Computed values

## corundum (aluminum oxide), defect pair of a vacant O site and a H interstitial defect, q = +1, point group C2
HSE06 at r2SCAN's lattice results
remark: the H fills the vacancy
⟨d(H–Al)⟩ over 2 Al neighbors of the defect H: 1.911 Å